DFT-PBEsol gives trigonal VWC in No. 157 (remark: without LO-TO splitting) a highest phonon wavenumber at q = 0 (without LO–TO splitting) of 742 cm⁻¹. DFT-r2SCAN predicts that monoclinic Ba3Sr2N2S2 in No. 8 has a mean atomic volume of 28 Å³/atom. r2SCANh+SOC gives trigonal PbZrP2O8 in No. 164 a theoretical band gap of 5.0 eV. r2SCAN-L gives orthorhombic LaAuZn2Si in No. 44 a N(E) within ~0.2 eV of E_F of 0.355 states/eV per atom. DFT-PBEsol predicts that trigonal TiNbNi2Zn2 in No. 164 has a bulk resistivity at room temperature of 18 μΩ-cm. DD-r2SCANH gives tetragonal indium vanadate (InVO4) in No. 141 a theoretical band gap of 5.0 eV. DFT-r2SCAN predicts that rhombohedral Te4O9 in No. 148 (remark: doubtful: it includes the strain energy of another functional's geometry) has a ΔH_f of -1.1 eV per atom. DFT (LDA) predicts that tetragonal NbPt2Al in No. 123 has a N(E) within ~0.2 eV of E_F of 0.636 states/eV per atom and an average v_F of 4.216 10⁵ m/s. SCAN0 predicts that Pb2NiF6 in P-3 has a largest atomic spin magnetic moment of 1.830 μB. MACE-MPA-0 (machine-learned potential) predicts that rhombohedral In3GaAsSb3 in No. 160 (remark: without LO-TO splitting) has a highest phonon wavenumber at q = 0 (without LO–TO splitting) of 197 cm⁻¹. DFT-PBEsol predicts that cubic CsRbV2N4 in No. 216 (remark: without LO-TO splitting) has a highest phonon wavenumber at q = 0 (without LO–TO splitting) of 1055 cm⁻¹. MACE-MPA-0+D3(BJ) (machine-learned potential) predicts that tetragonal La2NbAsO8 in No. 119 has a Voigt–Reuss–Hill shear modulus of 33.98 GPa, a Hill Young's modulus E_H of 92.91 GPa, a max. Γ phonon freq. (computed cell) of 865.1 cm⁻¹, a mixing enthalpy with respect to I41/amd LaNbO4 and I41/amd LaAsO4 of 1.483 meV atom⁻¹, a polycrystalline Poisson's ratio ν (Hill average) of 0.367 and an isotropic aggregate V_P of 5.696 km s⁻¹. HISS gives cubic Rh2ZnAl in No. 225 (uniaxial ε_[001] = +2%, ε_⊥ = 0) a theoretical band gap of 0.0 eV. DFT-PBEsol predicts that monoclinic niobium diarsenide (NbAs2) in No. 12 ((001) biaxial strain, ε_∥ = +1.5%, ε_⊥ = 0) has an E_strained − E_unstrained of 8.324 meV atom⁻¹ and an average in-plane stress (tensile positive) of 4.840 GPa. DFT-r2SCAN predicts that Sr2CdSb2 in Cmc21 (+0.5% uniaxial strain along [001]) (remark: without LO-TO splitting) has a highest phonon wavenumber at q = 0 (without LO–TO splitting) of 152 cm⁻¹. PET-OMat-S (machine-learned potential) gives monoclinic PbCd3Se2Te2 in No. 8 a ΔH_f of -0.4 eV per atom. DFT-PBEsol predicts that monoclinic Li2Tl2STe3 in No. 5 has a ΔH_f of -0.5 eV per atom. DFT-PBEsol gives Ag2CuPS4 in I-4 a mean atomic volume of 19 Å³/atom. PET-MAD-S 1.6 (machine-learned potential) predicts that trigonal CaMg2PAs in No. 156 has a ΔH_f of -1.1 eV per atom. DFT-HSE06 gives Bi2O2Se in I4/mmm (at 5 GPa) a theoretical smallest direct gap of 2.344 eV. MACE-MPA-0 (machine-learned potential) gives tetragonal Ta2Nb2Ru in No. 139 a ΔH_f of -0.2 eV per atom. Measurements on unstrained ScCuO2 (phase not stated) find an optical gap of 3.3 eV. r2SCAN+D3(BJ)-ATM predicts that hexagonal delafossite ScCuO2 (-3% axial strain in the [1-100] direction) has a theoretical band gap of 2.4 eV. PBEsol+DMFT predicts that triclinic ZnCoP2O7 in No. 1 has a largest long-lived d-shell local moment in the paramagnetic state of 2.894 μB and a max. instantaneous d moment of 2.913 μB. DFT-HSE06 predicts that TaCr2C2N in Amm2 has a N(E) within ~0.4 eV of E_F of 0.156 states/eV per atom.